First-principles data

LDA predicts that rhombohedral GeSb2Se4 (space group R3m, No. 160) has a computed min. direct gap of 0.328 eV.
PBEsol gives orthorhombic Ag5PS4I2 (space group Amm2, No. 38) (+2% biaxial (001) strain at constant perpendicular cell length) a computed min. direct gap of 1.221 eV.
HSEsol predicts that orthorhombic ordered Hf0.5Zr0.5GeO4 (space group C222, No. 21) has a computed min. direct gap of 4.714 eV.
GW (G0W0 from PBEsol) predicts that orthorhombic AuAlSe2 (space group Pmn2_1, No. 31) (uniaxial [100] strain of +2.4%) has a computed min. direct gap of 1.025 eV.